Computed values

YIrGe (space group Pnma) by r2SCAN meta-GGA → maximum ρλ over the transport axes 40.4 ×10⁻¹⁶ Ω m²
Sc4Mo2Sn3C3 (space group C2/c) by r2SCAN meta-GGA → maximum ρλ over the transport axes 66.5 ×10⁻¹⁶ Ω m²
CaNiRhO4 (space group C2/c) by r2SCAN+U → maximum ρλ over the transport axes 291 ×10⁻¹⁶ Ω m², degree of spin polarization of the current 100 %
Ba2Pd5P4 (space group Fmmm) by r2SCAN meta-GGA → maximum ρλ over the transport axes 24.4 ×10⁻¹⁶ Ω m²